When n-type carriers in monoclinic Y2MgZrO6 (space group P2_1/c) is calculated with r2SCAN + SOC, the Seebeck coefficient (1e+18 cm⁻³ doping, 300 K) is -536 μV/K, the Seebeck coefficient (1e+19 cm⁻³ doping, 300 K) is -340 μV/K, the Seebeck coefficient (1e+20 cm⁻³ doping, 300 K) is -158 μV/K and the Seebeck coefficient (1e+21 cm⁻³ doping, 300 K) is -42 μV/K. When monoclinic CaLaCrVO6 (space group Pc) is calculated with r2SCAN+U, the net magnetization is 0.0 μ_B/atom. We ran HSE06 + SOC on free holes in hexagonal Pt9Cu3B5 (space group P-62m) and found that its Seebeck coefficient (1e+18 cm⁻³ doping, 300 K) is -12 μV/K, its Seebeck coefficient (1e+19 cm⁻³ doping, 300 K) is -12 μV/K, its Seebeck coefficient (1e+20 cm⁻³ doping, 300 K) is -12 μV/K and its Seebeck coefficient (1e+21 cm⁻³ doping, 300 K) is -10 μV/K. We ran r2SCAN meta-GGA on CrB-type YGe (space group Cmcm) and found that its root-mean-square displacement of yttrium atoms along a at 298 K is 0.073 Å, its root-mean-square displacement of yttrium atoms along b at 298 K is 0.073 Å, its rms displacement of Y along c at 298 K is 0.076 Å, its root-mean-square displacement of germanium atoms along a at 298 K is 0.076 Å, its root-mean-square displacement of germanium atoms along b at 298 K is 0.086 Å and its rms displacement of Ge along c at 298 K is 0.081 Å. When trigonal Sr2CaSe3 (space group P-3m1) (absolute temperature 600 K) is calculated with r2SCAN+rVV10, the median mean free path Λ of thermal energy carriers is 14 nm, the median phonon group velocity (heat-carrying modes) is 2.1 km/s and the median phonon scattering time for heat-carrying modes is 6.4 ps. When tetragonal NbOBr3 (space group P-42_1m) is calculated with r2SCAN and r2SCAN+rVV10, the clamped-ion dielectric permittivity ε(∞) is 4.63, the ionic dielectric constant is 3.13, the n is 2.15, the birefringence δ is 0.018, the reflectivity below the band gap is 0.134 and the electronic dipole polarizability is 17.0 Å³ per formula unit. When K3ScV2O8 (space group P-3m1) is calculated with r2SCAN meta-GGA, the ωLO,max is 1011 cm-1. We ran r2SCAN+rVV10 on monoclinic Ba3Al2P4 (space group C2/c) and found that its rms atomic displacement of barium per Cartesian direction at 0 K is 0.042 Å, its rms atomic displacement of aluminum per Cartesian direction at 0 K is 0.052 Å and its rms atomic displacement of phosphorus per Cartesian direction at 0 K is 0.053 Å. We ran r2SCAN meta-GGA on monoclinic IrP2 (space group P2_1/c) (absolute temperature 300 K) and found that its cutoff frequency for 50% of the phonon heat transport in 100 nm grains is 109 cm-1 and its cutoff frequency for 90% of the phonon heat transport in 100 nm grains is 190 cm-1. When β-HfB2O5 is calculated with r2SCAN meta-GGA (remark: without LO-TO splitting), the highest-frequency Γ mode without LO–TO splitting is 1152 cm-1. We ran r2SCAN+rVV10 on orthorhombic Sr3AlP3 (space group Cmce) and found that its mean vibrational wavenumber of the Sr sublattice is 110 cm-1, its mean vibrational wavenumber of the Al sublattice is 308 cm-1 and its mean vibrational wavenumber of the P sublattice is 226 cm-1. When monoclinic La2ScGaO6 (space group P2_1/c) (absolute temperature 600 K) is calculated with r2SCAN meta-GGA, the lattice thermal conductivity κL is 2.6 W/m-K, the isotopically pure lattice thermal conductivity is 2.6 W/m-K, the lattice thermal conductivity κL for 100 nm grains is 2.1 W/m-K, the phonon thermal diffusivity is 0.83 mm²/s, the isochoric heat capacity Cv is 3.11 MJ/(m³ K) and the anharmonic phonon linewidth as a percentage of phonon frequency (weighted by heat capacity) is 6.2. When free holes in cubic Sr6SnO8 (space group Fm-3m) is calculated with r2SCAN + SOC, the peak relaxation-time-normalized power factor at room temperature is 29 ×10¹⁰ W/(m K² s), the peak relaxation-time-normalized power factor at 600 K is 43 ×10¹⁰ W/(m K² s) and the peak relaxation-time-normalized power factor at 900 K is 46 ×10¹⁰ W/(m K² s). When SrAs2O6 (space group P-31m) (at 300 K) is calculated with r2SCAN meta-GGA, the cutoff frequency for 50% of the phonon heat transport in 100 nm grains is 117 cm-1 and the cutoff frequency for 90% of the phonon heat transport in 100 nm grains is 368 cm-1. When SrAu2S4 (space group I41/a) (at 600 K) is calculated with r2SCAN meta-GGA, the a-axis phonon thermal conductivity κph is 3.6 W/m-K, the lattice thermal conductivity along the b axis is 3.6 W/m-K and the c-axis phonon thermal conductivity kph is 4.5 W/m-K. When free holes in trigonal AgVTeO6 (space group P-31c) is calculated with HSE06 + SOC, the Seebeck coefficient (1e+18 cm⁻³ doping, 300 K) is 635 μV/K, the Seebeck coefficient (1e+19 cm⁻³ doping, 300 K) is 437 μV/K, the Seebeck coefficient (1e+20 cm⁻³ doping, 300 K) is 245 μV/K and the Seebeck coefficient (1e+21 cm⁻³ doping, 300 K) is 91 μV/K.